low-density non-crystalline InGaZnO4 (mass density 5.24 g/cm³), O atom (bonded to 2 In and 1 Ga; 2.81 Å from the defect) at an O vacancy (charge +2; the missing O was bonded to 2 Ga and 1 Zn; nearest metals Zn at 2.3 Å, Ga at 2.5 Å, Ga at 2.7 Å, In at 3.3 Å and Ga at 3.8 Å); HSE06 on r2SCAN geometries (remark: such values missed their lab check; a learned potential made the glass; includes a lasting rearrangement of the glass; the sign means little, as η is near 1); quadrupole coupling C_Q of ¹⁷O 3.23 MHz
(101) face of alpha-cristobalite SiO2 carrying 4.9 hydroxyls per square nanometre as single silanols, surface Si atom (bonded to 4 O; 2.3 Å below the surface's top heavy atom; one of 4 alike); r2SCAN ΔSCF on r2SCAN+rVV10 geometries (remark: its lab check passed, but had no case like this); core-level Si 2p3/2 binding energy (from the vacuum level, calibrated to one measured line) 108.73 eV; core-level Si 2p3/2 binding-energy shift (relative to the substrate's own line) 0.09 eV; initial-state part of the Si 2p3/2 shift (relative to the substrate's own line) 0.04 eV; final-state (screening) part of the Si 2p3/2 shift (relative to the substrate's own line) 0.05 eV